Computed values

r2SCAN, for the best-conducting or the mean polarisation run on Li2AlGe (space group Fm-3m) finished: photon energy at which the imaginary part of the interband dielectric function reaches 1 (highest-conductivity polarization or polarization average) = 0.38 eV, Epl of the lowest plasmon mode (best-conducting or average polarization) = 15.04 eV
r2SCAN, for the best-conducting or the mean polarisation run on CaSiB (space group P-6m2) finished: photon energy at which the imaginary part of the interband dielectric function reaches 1 (highest-conductivity polarization or polarization average) = 1.04 eV
r2SCAN, for the best-conducting or the mean polarisation run on Ba2N (space group R-3m) finished: photon energy at which the imaginary part of the interband dielectric function reaches 1 (highest-conductivity polarization or polarization average) = 0.33 eV, Epl of the lowest plasmon mode (best-conducting or average polarization) = 8.31 eV
r2SCAN+rVV10, for the best-conducting or the mean polarisation run on SnNa4Sb3 (space group Pmm2) finished: photon energy at which the imaginary part of the interband dielectric function reaches 1 (highest-conductivity polarization or polarization average) = 3.05 eV, Epl of the lowest plasmon mode (best-conducting or average polarization) = 1.46 eV